According to DFT (PBEsol), Cu<sub>3</sub>AgCd<sub>2</sub>Ge<sub>2</sub>Te<sub>8</sub> (space group C2, No. 5) has a crystal density of 6.087 g/cm3, an average nearest-neighbour interatomic distance of 2.596 Å, a lattice parameter along the a axis of 8.752 Å, a lattice constant b of 12.00 Å, a unit cell dimension c of 8.778 Å and a conventional unit-cell parameter β of 90.03 °. According to r²SCAN+rVV10, Pb<sub>2</sub>Sn<sub>2</sub>TeSe<sub>3</sub> (space group Cm, No. 8) has a crystal density of 7.205 g/cm3, an average nearest-neighbour interatomic distance of 2.832 Å, a lattice parameter along the a axis of 12.61 Å, a lattice constant b of 8.715 Å, a unit cell dimension c of 8.940 Å and a conventional unit-cell parameter β of 107.5 °. According to HSE06 hybrid DFT, Sr4Cd2BiSb3 (space group Cm) has a crystal density of 5.549 g/cm3, an average nearest-neighbour interatomic distance of 3.091 Å, a lattice parameter along the a axis of 18.11 Å, a lattice constant b of 4.802 Å, a unit cell dimension c of 7.912 Å and a conventional unit-cell parameter β of 90.03 °. According to HSE06 hybrid DFT, K3NbO2Se2 (space group Fmm2) has a crystal density of 2.728 g/cm3, an average nearest-neighbour interatomic distance of 2.340 Å, a lattice parameter along the a axis of 9.563 Å, a lattice constant b of 10.64 Å, a unit cell dimension c of 9.572 Å and a nearest-neighbor distance averaged over Se atoms of 2.470 Å. At the r2SCAN meta-GGA level, Pd8TeS (space group P-4) shows a crystal density of 10.47 g/cm3, an average nearest-neighbour interatomic distance of 2.429 Å, a lattice parameter along the a axis of 5.293 Å, a unit cell dimension c of 5.721 Å, an avg. distance from S to its 8 NNs of 2.416 Å and an avg. distance from Te to its 8 NNs of 2.593 Å. According to HSE06 hybrid DFT, ScInGaAl<sub>2</sub>N<sub>5</sub> (space group C222<sub>1</sub>, No. 20) has a crystal density of 4.785 g/cm3, an average nearest-neighbour interatomic distance of 1.972 Å, a lattice parameter along the a axis of 4.585 Å, a lattice constant b of 23.36 Å, a unit cell dimension c of 4.582 Å and an avg. distance from In to its 4 NNs of 2.136 Å. At the r2SCAN meta-GGA level, intermetallic Ti<sub>12</sub>Fe<sub>3</sub>Co (space group C2/m, No. 12) shows a crystal density of 5.609 g/cm3, an average nearest-neighbour interatomic distance of 2.525 Å, a lattice parameter along the a axis of 10.08 Å, a lattice constant b of 8.897 Å, a unit cell dimension c of 5.347 Å and a conventional unit-cell parameter β of 98.40 °. According to r2SCAN meta-GGA, Rh<sub>2</sub>AgAuP<sub>4</sub>O<sub>16</sub> (space group C2/m, No. 12) has a crystal density of 5.167 g/cm3, an average nearest-neighbour interatomic distance of 1.612 Å, a lattice parameter along the a axis of 15.49 Å, a lattice constant b of 5.206 Å, a unit cell dimension c of 7.969 Å and a conventional unit-cell parameter β of 117.1 °. According to r²SCAN+D3(BJ), Y6S3Te5Se (space group Cm) has a crystal density of 4.883 g/cm3, an average nearest-neighbour interatomic distance of 2.858 Å, a lattice parameter along the a axis of 7.321 Å, a lattice constant b of 12.68 Å, a unit cell dimension c of 10.16 Å and a conventional unit-cell parameter β of 103.9 °. According to r2SCAN meta-GGA, CaSnSeS (space group I-4m2, No. 119) has a crystal density of 4.407 g/cm3, an average nearest-neighbour interatomic distance of 2.885 Å, a lattice parameter along the a axis of 5.883 Å, a unit cell dimension c of 11.75 Å, an avg. distance from S to its 6 NNs of 2.917 Å and an avg. distance from Se to its 6 NNs of 2.965 Å. At the r2SCAN meta-GGA level, TaNi<sub>2</sub>Al<sub>2</sub>Ge (tantalum nickel aluminum germanide) (space group I4/mmm, No. 139) shows a crystal density of 8.835 g/cm3, an average nearest-neighbour interatomic distance of 2.530 Å, a lattice parameter along the a axis of 3.999 Å, a unit cell dimension c of 19.98 Å, an avg. distance from Al to its 4 NNs of 2.473 Å and an avg. distance from Ge to its 4 NNs of 2.495 Å. According to HSE06 hybrid DFT, BaScAuSe<sub>3</sub> (barium scandium gold selenide) (space group P2<sub>1</sub>/m, No. 11) has a crystal density of 6.622 g/cm3, an average nearest-neighbour interatomic distance of 2.753 Å, a lattice parameter along the a axis of 8.292 Å, a lattice constant b of 4.115 Å, a unit cell dimension c of 9.468 Å and a conventional unit-cell parameter β of 107.0 °. At the HSE06 hybrid DFT level, Cd<sub>4</sub>Sn<sub>2</sub>SeS<sub>7</sub> (space group Pm, No. 6) shows a crystal density of 4.261 g/cm3, an average nearest-neighbour interatomic distance of 2.451 Å, a lattice parameter along the a axis of 6.818 Å, a lattice constant b of 8.487 Å, a unit cell dimension c of 6.873 Å and a conventional unit-cell parameter β of 104.0 °. According to r2SCAN meta-GGA, Ni<sub>2</sub>Si (dinickel silicide) (space group P-62m, No. 189) has a crystal density of 7.538 g/cm3, an average nearest-neighbour interatomic distance of 2.327 Å, a lattice parameter along the a axis of 6.403 Å, a unit cell dimension c of 2.708 Å and an avg. distance from Ni to its 4 NNs of 2.356 Å. As measured, Ni2Si (δ, Pnma) has a density of 7.27 g/cm³. At the r2SCAN meta-GGA level, intermetallic Y<sub>6</sub>Ag<sub>4</sub>AlGa (space group I4/mmm, No. 139) shows a crystal density of 6.220 g/cm3, an average nearest-neighbour interatomic distance of 3.122 Å, a lattice parameter along the a axis of 5.098 Å, a unit cell dimension c of 21.81 Å, an avg. distance from Al to its 8 NNs of 3.117 Å and an avg. distance from Ga to its 8 NNs of 3.117 Å. According to r2SCAN meta-GGA, LaY<sub>3</sub>HfZr<sub>3</sub>O<sub>14</sub> (space group R-3m, No. 166) has a crystal density of 6.094 g/cm3, an average nearest-neighbour interatomic distance of 2.132 Å, a lattice parameter along the a axis of 7.472 Å, a unit cell dimension c of 18.29 Å, an avg. distance from Hf to its 6 NNs of 2.063 Å and an avg. distance from Zr to its 6 NNs of 2.089 Å. At the HSE06 hybrid DFT level, Sr<sub>5</sub>SnS<sub>6</sub> (strontium tin sulfide) (space group C2/m, No. 12) shows a crystal density of 3.816 g/cm3, an average nearest-neighbour interatomic distance of 2.993 Å, a lattice parameter along the a axis of 7.363 Å, a lattice constant b of 12.76 Å, a unit cell dimension c of 7.363 Å and a conventional unit-cell parameter β of 109.5 °. According to r2SCAN meta-GGA, intermetallic V<sub>6</sub>Ir<sub>3</sub>Rh (space group Amm2, No. 38) has a crystal density of 12.00 g/cm3, an average nearest-neighbour interatomic distance of 2.532 Å, a lattice parameter along the a axis of 4.144 Å, a lattice constant b of 4.152 Å, a unit cell dimension c of 15.85 Å and an avg. distance from Rh to its 4 NNs of 2.532 Å. At the r2SCAN meta-GGA level, intermetallic Ru<sub>2</sub>NiPtAl<sub>4</sub> (space group Cmmm, No. 65) shows a crystal density of 8.962 g/cm3, an average nearest-neighbour interatomic distance of 2.545 Å, an avg. distance from Pt to its 8 NNs of 2.589 Å and an avg. distance from Ni to its 8 NNs of 2.552 Å. At the r2SCAN meta-GGA level, InB<sub>2</sub>As<sub>3</sub> (space group Imm2, No. 44) shows a crystal density of 5.650 g/cm3, an average nearest-neighbour interatomic distance of 2.176 Å and an avg. distance from In to its 4 NNs of 2.575 Å. According to r2SCAN meta-GGA, intermetallic Cu<sub>12</sub>AlAg<sub>3</sub> (space group Immm, No. 71) has a crystal density of 9.043 g/cm3, an average nearest-neighbour interatomic distance of 2.581 Å, a lattice parameter along the a axis of 5.242 Å, a lattice constant b of 7.385 Å, a unit cell dimension c of 10.56 Å and an avg. distance from Al to its 12 NNs of 2.584 Å. According to DFT (PBEsol), CuAg<sub>3</sub>Pb<sub>2</sub>Te<sub>6</sub> (copper silver lead telluride) (space group P1, No. 1) has a crystal density of 6.734 g/cm3, an average nearest-neighbour interatomic distance of 2.675 Å, a lattice parameter along the a axis of 7.738 Å, a lattice constant b of 7.743 Å, a unit cell dimension c of 7.802 Å and an avg. distance from Cu to its 4 NNs of 2.536 Å. At the HSE06 hybrid DFT level, Rb<sub>2</sub>KCu<sub>3</sub>AsP (space group R3m, No. 160) shows a crystal density of 3.955 g/cm3, an average nearest-neighbour interatomic distance of 2.747 Å, a lattice parameter along the a axis of 6.007 Å, a unit cell dimension c of 20.42 Å, an avg. distance from As to its 3 NNs of 2.355 Å and an avg. distance from P to its 3 NNs of 2.245 Å. At the r²SCAN+rVV10 level, PbSn<sub>3</sub>SeS<sub>3</sub> (space group Cm, No. 8) shows a crystal density of 6.059 g/cm3, an average nearest-neighbour interatomic distance of 2.646 Å, a lattice parameter along the a axis of 12.48 Å, a lattice constant b of 8.270 Å, a unit cell dimension c of 8.433 Å and a conventional unit-cell parameter β of 111.6 °.